Computed values

Compound  Space group  Case  Theory  Remark  Result
monoclinic AgMgHBr2  P2/m, monoclinic  -  DFT (PBEsol)  doubtful  electron effective mass m* 0.41 m_e
tetragonal La2RuGaO6  I4/m, tetragonal  -  DFT (r2SCAN)  -  D(E) averaged from about 0.2 eV below to about 0.2 eV above EF 0.368 states/eV per atom; spin polarization near the Fermi level -99.99 %; highest spin magnetic moment among all atomic sites 0.776 Bohr magnetons
monoclinic MgZnO2  Pm, monoclinic  under +1.5% shear between [001] and [010]  DFT (PBEsol)  doubtful  direction-averaged hole mass mh (harmonic mean) 0.776 m_e
tetragonal BaTiO3  P4mm  -0.5% uniaxial strain along [100]  MACE-MPA-0 (machine-learned potential)  -  strain energy per atom 0.190 meV/atom; uniaxial normal stress (compression negative) -0.900 GPa
monoclinic InGaAlN3  Cm, monoclinic  -  SevenNet-0 (machine-learned potential)  -  mean atomic volume 13 A^3/atom
rhombohedral Ni4GeSi3  R3, rhombohedral  -  MACE-MPA-0 (machine-learned potential)  without LO-TO splitting  maximum zone-center phonon frequency (no LO-TO splitting) 351 cm-1
rhombohedral Bi2S3 (bismuth sulfide)  R-3m, rhombohedral  ε_biax = -0.75% in the (0001) plane  r2SCAN+D4  -  strain energy per atom 1.049 meV/atom; average in-plane normal stress (+ tensile, − compressive) -0.799 GPa
rhombohedral Cd2SeTe  R3m, rhombohedral  ε_biax = +2% in the (0001) plane  revPBE+D3(BJ)  -  computed minimum vertical band gap 0.393 eV
rhombohedral BeSnAs2  R3m, rhombohedral  -  DFT (PBE)  doubtful: the gap is so narrow that the bands may be crossed or inverted  computed minimum vertical band gap 0.028 eV
monoclinic Zn2CdGa2GeO8  Cm, monoclinic  -1.5% [010] uniaxial strain  HSE06@PBE  -  computed minimum vertical band gap 2.296 eV
CdZnSSe  Pmm2  +0.75% biaxial strain in the (100) plane  MACE-MPA-0 (machine-learned potential)  -  strain energy per atom 0.867 meV/atom; average in-plane normal stress (+ tensile, − compressive) 0.744 GPa
trigonal InGa3Se3S  P3m1, trigonal  at 1 gigapascals  PBE+D3(BJ)  -  direction-averaged hole mass mh (harmonic mean) 0.222 m_e